MgPd6Pb (Fm-3m)
functional: r2SCAN
formation energy: -0.38 eV/atom

Sn9CdSb2O24 (#3)
functional: r2SCAN
formation energy: -1.76 eV/atom

ScFe2 (Fd-3m)
functional: r2SCAN
formation energy: -0.16 eV/atom

RuWTa2 (#225)
functional: r2SCAN
formation energy: -0.32 eV/atom

LuNiSi2 (Cmcm)
functional: r2SCAN
formation energy: -0.81 eV/atom

AlHgCuSe3 (#8)
functional: HSE06
formation energy: -0.63 eV/atom

Li12BaGe4 (Im-3)
functional: r2SCAN
formation energy: -0.12 eV/atom

Au4K (#139)
functional: r2SCAN
formation energy: -0.06 eV/atom